Within HSE, a Ge_Al-La_Al pair in corundum (Al2O3) (charge +2, spin 1/2, about C1 symmetry, nucleus: O with 3 Al at 1.87 to 1.94 Å, 1 O at 2.09 Å and 1 La at 2.21 Å, 2.09 Å from the atom with the most spin) is found to have a net p spin on the atom (in its PAW sphere) of 0.311 electrons. the aqueous conversion of [Hg(C10H12N2O8)(H2O)]²⁻ (distorted capped trigonal prismatic, singlet, ligand bound by 2 amine N and 4 carboxyl O) to [Hg(C10H12N2O8)]²⁻ (octahedral, singlet, ligand bound by 2 amine N and 4 carboxyl O) (balanced by liquid water; ligand, in any protonation state: ethylenediaminetetraacetate) was studied in r2SCAN-D4/SMD//B3LYP-D4 with no outer waters (remark: not checked against measurements), where its standard Gibbs energy change at 25 °C equals 3.4 kJ/mol.